* non-crystalline InGaZnO4 formed by cooling at 3 kelvin per picosecond, O atom (bonded to 2 Ga and 1 Zn; 2.70 Å from the defect) at interstitial H (charge -1; as H on metal; nearest metals Ga at 1.6 Å, Zn at 2.0 Å, Zn at 2.4 Å, Ga at 3.1 Å and Zn at 3.1 Å): r2SCAN (remark: such values missed their lab check; a learned potential made the glass; usually not the lowest form at this charge) C_Q(¹⁷O) 4.82 MHz, asymmetry parameter of the nuclear quadrupole interaction 0.52